With rev-vdW-DF2, we obtain for an ordered monolayer of the alcohol C18H38O (R-OH → RO* + ½ H2, R = octadecyl) on bare Al(111) (4.84 molecules per nm², 1 per cell) (remark: this kind of calculation missed its lab check; such changes were mostly too negative; a thicker slab binds a little more weakly) a WF shift vs. uncoated substrate of -1.68 eV.
With BEEF-vdW on rev-vdW-DF2 geometries, we obtain for an ordered monolayer of the carboxylic acid C13H10O2 (R-COOH → RCOO* + ½ H2, R = biphenyl-4-yl) on clean Rh(111) (4.02 molecules per nm², 2 per cell) (remark: this kind of calculation missed its lab check; such changes were mostly too negative) a WF shift vs. uncoated substrate of -1.57 eV.